First-principles data

According to PBEsol, Hf in Im-3m has a DOS near E_F (about ±0.4 eV) of 1.815 states/eV per atom, a C11 of 87.02 GPa, a C12 of 116.9 GPa and a C44 of 54.42 GPa.

According to GAM, the (111) surface of Mg2Sc6N in Fm-3m (20.9 Å film) (remark: doubtful: it includes the strain energy of another functional's geometry) has a surface formation energy of 1.55 J/m^2.

According to PBEsol, Nb2CuCS2 in #156 has a DOS near E_F (about ±0.2 eV) of 0.279 states/eV per atom.

At the PBEsol level, the (110) surface of NaAuC2 in #123 (t_film = 5.3 Å) shows a valence band maximum below the vacuum level of 5.53 eV.

At the LDA level, Mg3CdZn2S6 in R3m shows a theoretical largest E_g near the Fermi energy of 1.575 eV and a theoretical electronic gap between occupied and empty levels of 1.575 eV.

According to r2SCAN+SOC, La2Pt3AuAl4 in P-4m2 has a DOS near E_F (about ±0.4 eV) of 0.621 states/eV per atom.

At the HSE06 level, Ge substituting for Si in Ta2MoSi2 in P4/mbm (1 in 12) shows a substitutional energy of 0.77 eV.

At the vdW-DF2 level, a neutral N interstitial in Pd3NiCu2 in P4/mmm (24-atom cell) shows a DOS near E_F (about ±0.4 eV) of 0.794 states/eV per atom, a spin polarization P close to the Fermi level of -19.96 %, a net spin magnetic moment per cell of 2.091 μ_B and a largest local spin magnetic moment μ_spin of 0.683 μ_B.

According to PBEsol, the (100) surface of BaMg2AgGa in #107 (t_film = 4.7 Å) (remark: doubtful) has a DOS near E_F (about ±0.2 eV) of 0.768 states/eV per atom.

At the HISS+SOC level, the (001) surface of tin monosulfide (SnS) in #129 (t_film = 5.7 Å) shows a valence band maximum below the vacuum level of 4.96 eV. In the lab, SnS (Pnma) shows an ionisation energy of 4.71 eV (single crystal, 300 K, XPS).

At the PBEsol level, a P atom occupying an As lattice site (P_As) in Pd3As in #1 (substituted fraction x = 1/8) shows a DOS near E_F (about ±0.4 eV) of 0.426 states/eV per atom.

At the r2SCAN level, a neutral Cd interstitial in Cd2STe in I-42d (40-atom cell, from the pure elements) shows a defect formation enthalpy ΔH_f of 2.22 eV.

At the PBEsol level, a P atom occupying an O lattice site (P_O) (next to 1 Ca, 1 Te and 1 Zr) in CaZr2TeO8 in #65 (substituted fraction x = 1/16) shows a theoretical largest E_g near the Fermi energy of 0.577 eV and a theoretical electronic gap between occupied and empty levels of 0.577 eV.

At the r2SCAN level, a Cd atom occupying a Nb lattice site (Cd_Nb) in alpha-NbPd3 (20% Cd substitution) shows a DOS near E_F (about ±0.4 eV) of 0.499 states/eV per atom.

At the PBEsol level, N substituting for C (site 1 of 3) in Ta4Nb2C3 in P3m1 (1 in 12) shows a DOS near E_F (about ±0.4 eV) of 0.342 states/eV per atom.

According to optB86b-vdW, SrZnSi in #194 has a DOS near E_F (about ±0.2 eV) of 0.238 states/eV per atom.

At the SG4 level, the (001) surface of Rb2CdO2 in #60 (t_film = 6.3 Å) shows a valence band maximum below the vacuum level of 2.01 eV.

At the HSE06 level, Ba2Ag4Sn3Ge in #38 shows a DOS near E_F (about ±0.4 eV) of 0.323 states/eV per atom and an alloy formation enthalpy from the I4/mmm parent compounds BaAg2Sn2 and BaAg2Ge2 of -2.153 meV/atom.

According to HSE06, a neutral missing Zn atom (v_Zn) (11-fold site) in Ir2AuZn4 in #65 (supercell of 28 atoms) has a DOS near E_F (about ±0.4 eV) of 0.278 states/eV per atom.

According to PET-OMat-S (machine-learned potential), a Sc atom occupying a Ta lattice site (Sc_Ta) in TaFe4Zn in #216 (substituted fraction x = 1/4) has a substitutional energy of 0.00 eV.

According to SevenNet-l3i5 (machine-learned potential), the (110) surface of ordered Hf0.8Ti0.2N in #87 (t_film = 19.9 Å) has a surface formation energy of 1.94 J/m^2.

According to r2SCAN, a neutral missing Zn atom (v_Zn) (site 2 of 3) in MgCdZn6S8 in #111 (supercell of 32 atoms) (remark: doubtful: the moment doesn't fit the electron count, so bands are partly filled on this k-mesh) has a theoretical largest E_g near the Fermi energy of 2.346 eV and a theoretical electronic gap between occupied and empty levels of 0.000 eV.

At the r2SCAN level, the neutral C interstitial (C_i) in Ca2HfPt4Ga3 in #115 (supercell of 30 atoms) shows a DOS near E_F (about ±0.4 eV) of 0.379 states/eV per atom.

At the PBEsol level, a Sn atom occupying a Ga lattice site (Sn_Ga) in Zr4GaC2P in #187 (substituted fraction x = 1/4) shows a DOS near E_F (about ±0.4 eV) of 0.393 states/eV per atom.